Computed values

When Ir1 Nb9 Se20 in P-1 is calculated with r2SCAN+rVV10, the interlayer sliding barrier is 2.79 meV Å⁻² and the barrier height for layer gliding (at the higher-barrier gap where there are two) is 2.79 meV Å⁻².